Simulation summary

Crystal	Space group	Case	Theory	Holes' conductivity mass on HSE06's bands [mₑ]
delafossite CuInO2	R-3m	carriers: holes	a thermal average over PBEsol's bands (fitted to HSE06's, with spin-orbit coupling)	2.455